We ran DFT-HSE06 on C12H26S2 (P-1) and found that its calculated bandgap is 5.7 eV.